DFT results

DFT (r2SCAN) gives Ga1 Mo1 Zr2 (P4/mmm) a distance between the nearest zirconium and molybdenum atoms of 2.88 Å and a distance between the nearest zirconium and gallium atoms of 2.93 Å.
hybrid DFT (HSE06) gives O7 W2 Y2 (C2/m) a computed smallest valence-to-conduction band separation at the same k-point of 1.16 eV.